{"compound": "hydrogen interstitial in the subsurface region of Ru(10-10)", "system": "weakest-bound H at 14.4 atoms/nm² (10/cell), most stable site at 2.15–4.3 Å depth, others still adsorbed", "method": "BEEF-vdW on rescaled rev-vdW-DF2 geometries", "remark": "the same calculation in rev-vdW-DF2 missed its lab check on pure metals", "ΔE vs. H(ads) [eV]": 0.66}
{"compound": "subsurface interstitial H under the Ni-terminated δ-Ni2Si(100) surface", "system": "axes b < a < c, the most weakly bound atom of an adsorbed layer of 9.6 H atoms/nm² (5 per cell), with the others left on the surface, most stable site up to 2.15 Å deep", "method": "rev-vdW-DF2", "remark": "this method missed its lab check on pure metals; reference state: metastable, as a structure with two adatoms bonded lies lower", "ΔE vs. H(ads) [eV]": 0.84}